Compound	Space group	Case	Method	Remark	Result	measured
ordered GeS₀.₂Se₀.₈	I4/mmm, #139	-	MACE-MPA-0 (machine-learned potential)	-	lowest optical phonon at the zone centre (negative if imaginary) -104.8 cm⁻¹	-
Ni₂CuIn	I4/mmm, #139	-	DFT-PBEsol	-	lowest optical phonon at the zone centre (negative if imaginary) 149.1 cm⁻¹; resistivity from phonons at 300 K (in the basal plane) 6.146 μΩ cm; resistivity from phonons at 300 K (along c) 2.855 μΩ cm; electron-phonon coupling constant λ 0.128; electrons' mean free path at 300 K 23.15 nm	-
Pb₃Sn₂Se₄Te	R3m, #160	-	DFT-r2SCAN	-	lowest optical phonon at the zone centre (negative if imaginary) -27.71 cm⁻¹	-
Pb₃HgTe₄	Cmmm, #65	-	DFT-PBEsol	-	lowest optical phonon at the zone centre (negative if imaginary) 15.03 cm⁻¹	-
PbMoF6	R-3	-	DFT-r2SCAN	doubtful: it relaxed to a cell whose proportions differ from the given one's by over 8%	lowest optical phonon at the zone centre (negative if imaginary) 70.73 cm⁻¹	-
BaHBrCl	Pm, #6	(001) plane strained biaxially by +1%, remaining dimensions unchanged	r²SCAN+D4	-	lowest optical phonon at the zone centre (negative if imaginary) 46.11 cm⁻¹; mean electronic relative permittivity 2.975; long-wavelength refractive index (mean over directions) 1.725	-
Ca4PbTe5	I4/mmm	at 0.5 GPa	DFT-r2SCAN	-	lowest optical phonon at the zone centre (negative if imaginary) 29.23 cm⁻¹; mean electronic relative permittivity 8.427; long-wavelength refractive index (mean over directions) 2.903	-
ZrV₃C₄	Pm-3m, #221	-	WC	-	lowest optical phonon at the zone centre (negative if imaginary) 175.8 cm⁻¹	-
Hf₂ZrS₃Se₃	P3m1, #156	pressure: 0.5 GPa	r²SCAN+D3(BJ)	-	lowest optical phonon at the zone centre (negative if imaginary) 20.39 cm⁻¹	-
CaY₂Al₉	R-3m, #166	-	SevenNet-l3i5 (machine-learned potential)	-	lowest optical phonon at the zone centre (negative if imaginary) 57.58 cm⁻¹	-
SrTiPt	P4/nmm, #129	-	SevenNet-l3i5 (machine-learned potential)	-	lowest optical phonon at the zone centre (negative if imaginary) 49.97 cm⁻¹	-
IBrCl₂	P-1, #2	-	MACE-MPA-0+D3(BJ) (machine-learned potential)	doubtful: it relaxed to a cell whose proportions differ from the given one's by over 8%	lowest optical phonon at the zone centre (negative if imaginary) 37.50 cm⁻¹	-
Ti₄TaCo₃	P4/mmm, #123	-	DFT-PBEsol	-	lowest optical phonon at the zone centre (negative if imaginary) 68.02 cm⁻¹	-
MgTa2C	R-3m	-	PET-OMAD-S (machine-learned potential)	-	lowest optical phonon at the zone centre (negative if imaginary) 132.1 cm⁻¹	-
Pt₄Au	R-3m, #166	-	DFT-r2SCAN	-	lowest optical phonon at the zone centre (negative if imaginary) 31.68 cm⁻¹	-
Ga3Al2P2Sb3	R3m	-0.5% biaxial strain in the (0001) plane	DFT-HSE06	-	lowest optical phonon at the zone centre (negative if imaginary) 38.64 cm⁻¹	-
AlP	P4₂/mnm, #136	(100) plane strained biaxially by +3%, remaining dimensions unchanged	r²SCAN+D3(BJ)-ATM	-	lowest optical phonon at the zone centre (negative if imaginary) 66.02 cm⁻¹; mean electronic relative permittivity 7.176; long-wavelength refractive index (mean over directions) 2.679	unstrained AlP (F-43m): electronic permittivity = 7.56, refractive index = 3.027
TiSi₄C₅	R3m, #160	-	PET-OMat-S+D3(BJ) (machine-learned potential)	-	lowest optical phonon at the zone centre (negative if imaginary) 92.76 cm⁻¹; mean lattice thermal conductivity at 300 K 124.0 W/(m K); lattice thermal conductivity across the c axis at 300 K 167.0 W/(m K); lattice thermal conductivity along the c axis at 300 K 37.95 W/(m K); mean lattice thermal conductivity at 300 K with a single isotope of each element 140.9 W/(m K)	-
NbMnRu₂	P4/mmm, #123	-	DFT-PBEsol	-	lowest optical phonon at the zone centre (negative if imaginary) 133.9 cm⁻¹	-
MnCoPtNi	Pmmm	+1.5% biaxial strain in the (001) plane	MACE-MPA-0 (machine-learned potential)	-	lowest optical phonon at the zone centre (negative if imaginary) 139.1 cm⁻¹	-
Zn₄TaNbN₆	C2, #5	-	PET-OMat-S (machine-learned potential)	-	lowest optical phonon at the zone centre (negative if imaginary) 61.52 cm⁻¹	-
YHgO₆I	P312, #149	same cell size and shape as AcHgO₆I	r²SCAN+D3(BJ)	-	lowest optical phonon at the zone centre (negative if imaginary) 37.35 cm⁻¹; mean electronic relative permittivity 4.101; long-wavelength refractive index (mean over directions) 2.025	-
MgZnIn₂F₆	Fm-3m, #225	-	PET-MAD-S 1.6 (machine-learned potential)	-	lowest optical phonon at the zone centre (negative if imaginary) 54.95 cm⁻¹	-
TiCu3	Fm-3m	-	MACE-MPA-0 (machine-learned potential)	-	lowest optical phonon at the zone centre (negative if imaginary) 140.2 cm⁻¹	-
K2FeGeTe4	I-42m	-	DFT-r2SCAN	doubtful	lowest optical phonon at the zone centre (negative if imaginary) -302.8 cm⁻¹	-
Ca₃ZnO₄	Cmmm, #65	-	optB88-vdW	-	lowest optical phonon at the zone centre (negative if imaginary) 35.66 cm⁻¹	-
Sr₂AgGa₃	P-6m2, #187	-	DFT-PBEsol	-	lowest optical phonon at the zone centre (negative if imaginary) 48.51 cm⁻¹; resistivity from phonons at 300 K (in the basal plane) 42.82 μΩ cm; resistivity from phonons at 300 K (along c) 53.09 μΩ cm; electron-phonon coupling constant λ 0.716; electrons' mean free path at 300 K 3.330 nm	-
In3Al2P4Sb	Imm2	+0.8% uniaxial strain along [100]	SevenNet-0 (machine-learned potential)	-	lowest optical phonon at the zone centre (negative if imaginary) 44.75 cm⁻¹	-
ThOHI	R-3m, #166	-	r²SCAN+D3(BJ)	-	lowest optical phonon at the zone centre (negative if imaginary) 49.00 cm⁻¹	-
La₃CoSb	Pm-3m, #221	-	DFT-HSE06	-	lowest optical phonon at the zone centre (negative if imaginary) 64.67 cm⁻¹	-
ordered Ba₀.₅Sr₀.₅F	R-3m, #166	biaxial ε∥ = +3%, (0001) plane	BLYP	-	lowest optical phonon at the zone centre (negative if imaginary) 63.15 cm⁻¹	-
Y₂HfIn₂	Immm, #71	-	SevenNet-l3i5 (machine-learned potential)	doubtful: it relaxed to a cell whose proportions differ from the given one's by over 8%	lowest optical phonon at the zone centre (negative if imaginary) 38.88 cm⁻¹	-